Computed values

crystal & symmetry & functional & result \\
\hline
SnSi4C3Ge2 & P3m1 & PET-OMat-S (machine-learned potential) & elastic stiffness c44 52.67 GPa; Poisson's ratio (Voigt–Reuss–Hill average) 0.280; empirically predicted hardness HV 8.530 GPa \\
Ta2MoCo intermetallic & Fm-3m & DFT (PBEsol) & elastic stiffness c44 95.05 GPa; largest single-site spin moment (m_max) 0.874 μB \\